First-principles data

| compound | symmetry | system | functional | result |
|---|---|---|---|---|
| In₄Pd₂Mg₅ | Pbam | - | DFT (r2SCAN) | calculated band gap 0.00 eV |
| SnZrO₄ | P2/c | temperature: 300 | Boltzmann equation in r2SCAN | average lattice thermal conductivity at 300 K from the Boltzmann transport equation with r2SCAN 12.59 W/(m·K); lattice thermal conductivity along the least conductive direction at 300 K (BTE, r2SCAN) 10.35 W/(m·K); anisotropy factor κ_lat(max)/κ_lat(min) at T = 300 K from the BTE with the r2SCAN meta-GGA 1.40; r2SCAN BTE mode-averaged phonon linewidth normalized by frequency at 300 K 1.30 %; proportion of κL due to wave-like phonon tunnelling at 300 K (Boltzmann equation, r2SCAN) 3.00 % |
| Bi4Te3S3 | R3m | - | r2SCAN+rVV10 | r2SCAN BTE mean free path Λ50 at 50% thermal conductivity accumulation at 300 K 41.6 nm; κL (avg., isotopically pure, 300 K, r2SCAN-BTE) 1.61 W/(m·K); τ_4ph⁻¹/τ_tot⁻¹ for heat-carrying modes (r2SCAN-BTE, T = 300 K) 9.8 % |
| CdIn2Pb3 | Cmmm | - | DFT (r2SCAN) | heat of formation 0.04 eV atom⁻¹ |